First-principles data

Formula; System; Method; Remark; Result
bare θ-TaN(0001), ending in Ta; ordered monolayer of the phosphonic acid C18H39O3P (R-PO(OH)2 → RPO3H* + ½ H2, R = octadecyl); BEEF-vdW on rev-vdW-DF2 geometries; "not checked against measurements; the uncoated surface has a lower, rebuilt form; a small difference, which magnifies errors; at one density or more, a head's P has sunk onto the metal, so it's no plain phosphonate; at one density or more, a packing that reacted further is lower, so the layer may not last; at one density or more, a proton has passed between the heads, so the equation gives their average form"; "energy change per molecule added on taking the packing density from 3.36 to 3.84 per nm² (negative if energy is released) -5.4 eV; energy change per molecule added on taking the packing density from 3.84 to 4.48 per nm² (negative if energy is released) -2.1 eV"
unfunctionalized RuO2(110); ordered monolayer of the thiol C12H26S (R-SH → RS* + H*, R = dodecyl, H* on a surface anion); BEEF-vdW on rev-vdW-DF2 geometries; "not checked against measurements; r2SCAN+rVV10's magnetism here may be an artefact; a small difference, which magnifies errors; at one density or more, a packing that reacted further is lower, so the layer may not last; at one density or more, without spin, though the layer may be magnetic"; energy change per molecule added on taking the packing density from 3.40 to 5.10 per nm² (negative if energy is released) -1.8 eV